{"formula": "wurtzite ZnO doped with 4.17% Be on the cation sites", "case": "zero stress, single Zn46Be2O48 SQS, monodomain state", "xc": "DFT (r2SCAN)", "remark": "not checked against measurements", "elastic constant C11 [GPa]": 214, "elastic constant C12 [GPa]": 128, "elastic constant C13 [GPa]": 113, "elastic constant C33 [GPa]": 228, "elastic constant C44 [GPa]": 40}
{"formula": "wurtzite AlN with 25% Zn and 25% Zr on the cation sublattice", "case": "zero stress, single Al24Zn12Zr12N48 SQS, monodomain state", "xc": "hybrid DFT (HSE06)", "remark": "not checked against measurements", "elastic constant C11 [GPa]": 277, "elastic constant C12 [GPa]": 139, "elastic constant C13 [GPa]": 122, "elastic constant C33 [GPa]": 198, "elastic constant C44 [GPa]": 87}
{"formula": "wurtzite Al0.67Sc0.33N with Mg on 4.17% of the cation sites and O on 4.17% of the anion sites", "case": "zero stress, single Al30Sc16Mg2N46O2 SQS, monodomain state", "xc": "r2SCAN+rVV10", "remark": "not checked against measurements", "elastic constant C11 [GPa]": 305, "elastic constant C12 [GPa]": 152, "elastic constant C13 [GPa]": 134, "elastic constant C33 [GPa]": 186, "elastic constant C44 [GPa]": 104}
{"formula": "wurtzite-type AlN with La substituting 16.7% of the cations in c-axis-oriented columns", "case": "variable-cell relaxation to zero stress, Al40La8N48 supercell, single-domain state", "xc": "DFT (r2SCAN)", "remark": "not checked against measurements", "elastic constant C11 [GPa]": 290, "elastic constant C12 [GPa]": 131, "elastic constant C13 [GPa]": 94, "elastic constant C33 [GPa]": 361, "elastic constant C44 [GPa]": 83}
{"formula": "wurtzite GaN with Yb on 4.17% of the cation sites", "case": "stress-free, one quasi-random Ga46Yb2N48 cell, single domain", "xc": "hybrid DFT (HSE06)", "remark": "not checked against measurements", "elastic constant C11 [GPa]": 348, "elastic constant C12 [GPa]": 132, "elastic constant C13 [GPa]": 103, "elastic constant C33 [GPa]": 370, "elastic constant C44 [GPa]": 95}
{"formula": "polar orthorhombic (Pca21) ZrO2 with Gd on 12.5% of the cation sites, Ti on 6.25% of the cation sites and compensating vacancies on 3.12% of the O sites", "case": "stress-free, one quasi-random Zr26Gd4Ti2O62 cell, single domain, axis 1 the long one and 3 along the polarization as counted from fluorite", "xc": "hybrid DFT (HSE06)", "remark": "not checked against measurements; the polar phase is strongly distorted", "elastic constant C11 [GPa]": 333, "elastic constant C22 [GPa]": 381, "elastic constant C33 [GPa]": 382, "elastic constant C23 [GPa]": 125, "elastic constant C13 [GPa]": 101, "elastic constant C12 [GPa]": 130}
{"formula": "wurtzite GaN with Sc on 58.3% of the cation sites", "case": "stress-free, one quasi-random Sc28Ga20N48 cell, single domain", "xc": "r2SCAN+rVV10", "remark": "not checked against measurements", "elastic constant C11 [GPa]": 263, "elastic constant C12 [GPa]": 165, "elastic constant C13 [GPa]": 132, "elastic constant C33 [GPa]": 114, "elastic constant C44 [GPa]": 100}
{"formula": "Gd,Sc-codoped polar orthorhombic (Pca2_1) Hf0.5Zr0.5O2 with Gd on 6.25% and Sc on 6.25% of the cation sites and compensating vacancies on 3.12% of the O sites", "case": "σ = 0, Hf14Zr14Gd2Sc2O62 SQS (one configuration), monodomain, direction 1 = longest axis, direction 3 = +P defined from the fluorite structure", "xc": "hybrid DFT (HSE06)", "remark": "not checked against measurements; the polar phase is strongly distorted", "elastic constant C11 [GPa]": 304, "elastic constant C22 [GPa]": 410, "elastic constant C33 [GPa]": 405, "elastic constant C23 [GPa]": 131, "elastic constant C13 [GPa]": 92, "elastic constant C12 [GPa]": 117}
{"formula": "ZrO2:Sn (Pca2₁, Sn on 18.8% of cation sites)", "case": "σ = 0, Zr26Sn6O64 SQS (one configuration), monodomain, direction 1 = longest axis, direction 3 = +P defined from the fluorite structure", "xc": "DFT (PBEsol)", "remark": "not checked against measurements", "elastic constant C11 [GPa]": 228, "elastic constant C22 [GPa]": 347, "elastic constant C33 [GPa]": 329, "elastic constant C23 [GPa]": 104, "elastic constant C13 [GPa]": 42, "elastic constant C12 [GPa]": 89}
{"formula": "wurtzite GaN with 4.17% Ca and 4.17% Si on the cation sublattice", "case": "zero stress, single Ga44Ca2Si2N48 SQS, monodomain state", "xc": "DFT (r2SCAN)", "remark": "not checked against measurements", "elastic constant C11 [GPa]": 341, "elastic constant C12 [GPa]": 129, "elastic constant C13 [GPa]": 99, "elastic constant C33 [GPa]": 372, "elastic constant C44 [GPa]": 92}
{"formula": "wurtzite GaN doped with 16.7% B on the cation sites", "case": "(0001)-oriented film at -1% biaxial strain, single Ga40B8N48 special quasirandom structure, monodomain", "xc": "DFT (PBEsol)", "remark": "not checked against measurements", "elastic constant C11 [GPa]": 407, "elastic constant C12 [GPa]": 152, "elastic constant C13 [GPa]": 101, "elastic constant C33 [GPa]": 394, "elastic constant C44 [GPa]": 102}
{"formula": "wurtzite GaN doped with 4.17% Y on the cation sites", "case": "zero stress, single Ga46Y2N48 SQS, monodomain state", "xc": "DFT (r2SCAN)", "remark": "not checked against measurements", "elastic constant C11 [GPa]": 339, "elastic constant C12 [GPa]": 131, "elastic constant C13 [GPa]": 101, "elastic constant C33 [GPa]": 364, "elastic constant C44 [GPa]": 91}
{"formula": "boron-doped wurtzite AlN (8.33% of cation sites) with dopants only in alternate basal planes", "case": "variable-cell relaxation to zero stress, Al44B4N48 supercell, single-domain state", "xc": "hybrid DFT (HSE06)", "remark": "not checked against measurements", "elastic constant C11 [GPa]": 421, "elastic constant C12 [GPa]": 146, "elastic constant C13 [GPa]": 115, "elastic constant C33 [GPa]": 397, "elastic constant C44 [GPa]": 128}
{"formula": "wurtzite AlN with Y on 16.7% of the cation sites", "case": "(0001) film at -3% biaxial strain, one quasi-random Al40Y8N48 cell, single domain", "xc": "DFT (r2SCAN)", "remark": "not checked against measurements", "elastic constant C11 [GPa]": 349, "elastic constant C12 [GPa]": 167, "elastic constant C13 [GPa]": 125, "elastic constant C33 [GPa]": 351, "elastic constant C44 [GPa]": 79}
{"formula": "wurtzite AlN with 25% Zn and 25% Si on the cation sublattice", "case": "zero stress, single Al24Zn12Si12N48 SQS, monodomain state", "xc": "r2SCAN+rVV10", "remark": "not checked against measurements", "elastic constant C11 [GPa]": 377, "elastic constant C12 [GPa]": 136, "elastic constant C13 [GPa]": 108, "elastic constant C33 [GPa]": 398, "elastic constant C44 [GPa]": 107}
{"formula": "wurtzite AlN doped with 25% B on the cation sites", "case": "zero stress, single Al36B12N48 SQS, monodomain state", "xc": "DFT (LDA)", "remark": "not checked against measurements", "elastic constant C11 [GPa]": 447, "elastic constant C12 [GPa]": 156, "elastic constant C13 [GPa]": 123, "elastic constant C33 [GPa]": 399, "elastic constant C44 [GPa]": 131}
{"formula": "wurtzite GaN with 4.17% Li and 8.33% Hf on the cation sublattice", "case": "zero stress, single Ga42Hf4Li2N48 SQS, monodomain state", "xc": "hybrid DFT (HSE06)", "remark": "not checked against measurements", "elastic constant C11 [GPa]": 323, "elastic constant C12 [GPa]": 127, "elastic constant C13 [GPa]": 103, "elastic constant C33 [GPa]": 333, "elastic constant C44 [GPa]": 89}
{"formula": "wurtzite Al0.67Sc0.33N doped with 8.33% La on the cation sites", "case": "(0001)-oriented film at 0% biaxial strain, single Al28Sc16La4N48 special quasirandom structure, monodomain", "xc": "r2SCAN+rVV10", "remark": "not checked against measurements", "elastic constant C11 [GPa]": 254, "elastic constant C12 [GPa]": 139, "elastic constant C13 [GPa]": 121, "elastic constant C33 [GPa]": 213, "elastic constant C44 [GPa]": 81}
{"formula": "polar orthorhombic (Pca21) Hf0.5Zr0.5O2 with Ca on 6.25% of the cation sites and compensating vacancies on 3.12% of the O sites", "case": "(001) film at 0% biaxial strain, one quasi-random Hf15Zr15Ca2O62 cell, single domain, axis 1 the long one and 3 along the polarization as counted from fluorite", "xc": "DFT (LDA)", "remark": "not checked against measurements", "elastic constant C11 [GPa]": 373, "elastic constant C22 [GPa]": 376, "elastic constant C33 [GPa]": 378, "elastic constant C23 [GPa]": 134, "elastic constant C13 [GPa]": 134, "elastic constant C12 [GPa]": 162}
{"formula": "barium-doped HfO2 in the polar Pca2_1 phase, Ba on 3.12% of cation sites with compensating V_O on 1.56% of O sites", "case": "single-domain (111) epitaxial film at +3% in-plane biaxial strain, single Hf31BaO63 SQS, 1 ∥ long axis, 3 ∥ polarization defined relative to the fluorite phase", "xc": "DFT (PBEsol)", "remark": "not checked against measurements", "elastic constant C11 [GPa]": 160, "elastic constant C22 [GPa]": 320, "elastic constant C33 [GPa]": 319, "elastic constant C23 [GPa]": 81, "elastic constant C13 [GPa]": 17, "elastic constant C12 [GPa]": 45}
{"formula": "gadolinium-doped Hf0.5Zr0.5O2 in the polar Pca2_1 phase, Gd on 6.25% of cation sites with compensating V_O on 1.56% of O sites", "case": "single-domain (111) epitaxial film at 0% in-plane biaxial strain, single Hf15Zr15Gd2O63 SQS, 1 ∥ long axis, 3 ∥ polarization defined relative to the fluorite phase", "xc": "DFT (r2SCAN)", "remark": "not checked against measurements", "elastic constant C11 [GPa]": 351, "elastic constant C22 [GPa]": 381, "elastic constant C33 [GPa]": 379, "elastic constant C23 [GPa]": 125, "elastic constant C13 [GPa]": 107, "elastic constant C12 [GPa]": 138}
{"formula": "Al,Y-codoped polar orthorhombic (Pca2_1) HfO2 with Al on 6.25% and Y on 6.25% of the cation sites and compensating vacancies on 3.12% of the O sites", "case": "σ = 0, Hf28Al2Y2O62 SQS (one configuration), monodomain, direction 1 = longest axis, direction 3 = +P defined from the fluorite structure", "xc": "r2SCAN+rVV10", "remark": "not checked against measurements; the polar phase is strongly distorted", "elastic constant C11 [GPa]": 298, "elastic constant C22 [GPa]": 409, "elastic constant C33 [GPa]": 401, "elastic constant C23 [GPa]": 131, "elastic constant C13 [GPa]": 89, "elastic constant C12 [GPa]": 120}
{"formula": "gadolinium-doped Hf0.5Zr0.5O2 in the polar Pca2_1 phase, Gd on 12.5% of cation sites with compensating V_O on 3.12% of O sites", "case": "single-domain (111) epitaxial film at 0% in-plane biaxial strain, single Hf14Zr14Gd4O62 SQS, 1 ∥ long axis, 3 ∥ polarization defined relative to the fluorite phase", "xc": "DFT (r2SCAN)", "remark": "not checked against measurements", "elastic constant C11 [GPa]": 314, "elastic constant C22 [GPa]": 371, "elastic constant C33 [GPa]": 375, "elastic constant C23 [GPa]": 129, "elastic constant C13 [GPa]": 106, "elastic constant C12 [GPa]": 133}
{"formula": "wurtzite Al0.67Sc0.33N doped with 16.7% La on the cation sites", "case": "zero stress, single Al24Sc16La8N48 SQS, monodomain state", "xc": "hybrid DFT (HSE06)", "remark": "not checked against measurements", "elastic constant C11 [GPa]": 213, "elastic constant C12 [GPa]": 124, "elastic constant C13 [GPa]": 116, "elastic constant C33 [GPa]": 198, "elastic constant C44 [GPa]": 74}
{"formula": "wurtzite Al0.67Sc0.33N with Mg on 8.33% of the cation sites and O on 8.33% of the anion sites", "case": "zero stress, single Al28Sc16Mg4N44O4 SQS, monodomain state", "xc": "DFT (r2SCAN)", "remark": "not checked against measurements", "elastic constant C11 [GPa]": 292, "elastic constant C12 [GPa]": 146, "elastic constant C13 [GPa]": 129, "elastic constant C33 [GPa]": 182, "elastic constant C44 [GPa]": 102}
{"formula": "wurtzite GaN with 8.33% Mg and 8.33% Sn on the cation sublattice", "case": "zero stress, single Ga40Mg4Sn4N48 SQS, monodomain state", "xc": "DFT (PBEsol)", "remark": "not checked against measurements", "elastic constant C11 [GPa]": 314, "elastic constant C12 [GPa]": 122, "elastic constant C13 [GPa]": 92, "elastic constant C33 [GPa]": 332, "elastic constant C44 [GPa]": 82}
{"formula": "polar orthorhombic (Pca21) HfO2 with Si on 6.25% of the cation sites", "case": "(111) film at -2% biaxial strain, one quasi-random Hf30Si2O64 cell, single domain, axis 1 the long one and 3 along the polarization as counted from fluorite", "xc": "DFT (LDA)", "remark": "not checked against measurements", "elastic constant C11 [GPa]": 402, "elastic constant C22 [GPa]": 412, "elastic constant C33 [GPa]": 403, "elastic constant C23 [GPa]": 153, "elastic constant C13 [GPa]": 141, "elastic constant C12 [GPa]": 174}
{"formula": "gadolinium-doped Hf0.25Zr0.75O2 in the polar Pca2_1 phase, Gd on 12.5% of cation sites with compensating V_O on 3.12% of O sites", "case": "σ = 0, Zr21Hf7Gd4O62 SQS (one configuration), monodomain, direction 1 = longest axis, direction 3 = +P defined from the fluorite structure", "xc": "DFT (r2SCAN)", "remark": "not checked against measurements; the polar phase is strongly distorted; a more distorted form of the stress-free polar phase is lower; linear only in small strains", "elastic constant C11 [GPa]": 290, "elastic constant C22 [GPa]": 378, "elastic constant C33 [GPa]": 373, "elastic constant C23 [GPa]": 124, "elastic constant C13 [GPa]": 84, "elastic constant C12 [GPa]": 101}
{"formula": "wurtzite AlN with 12.5% Sr and 12.5% Ge on the cation sublattice", "case": "zero stress, single Al36Sr6Ge6N48 SQS, monodomain state", "xc": "r2SCAN+rVV10", "remark": "not checked against measurements", "elastic constant C11 [GPa]": 302, "elastic constant C12 [GPa]": 128, "elastic constant C13 [GPa]": 99, "elastic constant C33 [GPa]": 311, "elastic constant C44 [GPa]": 87}
{"formula": "wurtzite Al0.67Sc0.33N doped with 2.08% Lu on the cation sites", "case": "zero stress, single Al31Sc16LuN48 SQS, monodomain state", "xc": "DFT (r2SCAN)", "remark": "not checked against measurements", "elastic constant C11 [GPa]": 306, "elastic constant C12 [GPa]": 146, "elastic constant C13 [GPa]": 132, "elastic constant C33 [GPa]": 207, "elastic constant C44 [GPa]": 102}
{"formula": "scandium-doped Hf0.5Zr0.5O2 in the polar Pca2_1 phase, Sc on 6.25% of cation sites with compensating V_O on 1.56% of O sites", "case": "single-domain (111) epitaxial film at -2% in-plane biaxial strain, single Hf15Zr15Sc2O63 SQS, 1 ∥ long axis, 3 ∥ polarization defined relative to the fluorite phase", "xc": "r2SCAN+rVV10", "remark": "not checked against measurements", "elastic constant C11 [GPa]": 422, "elastic constant C22 [GPa]": 408, "elastic constant C33 [GPa]": 400, "elastic constant C23 [GPa]": 141, "elastic constant C13 [GPa]": 140, "elastic constant C12 [GPa]": 181}
{"formula": "lanthanum-doped ZrO2 in the polar Pca2_1 phase, La on 6.25% of cation sites with compensating V_O on 1.56% of O sites", "case": "single-domain (111) epitaxial film at +2% in-plane biaxial strain, single Zr30La2O63 SQS, 1 ∥ long axis, 3 ∥ polarization defined relative to the fluorite phase", "xc": "DFT (PBEsol)", "remark": "not checked against measurements", "elastic constant C11 [GPa]": 260, "elastic constant C22 [GPa]": 326, "elastic constant C33 [GPa]": 330, "elastic constant C23 [GPa]": 105, "elastic constant C13 [GPa]": 75, "elastic constant C12 [GPa]": 92}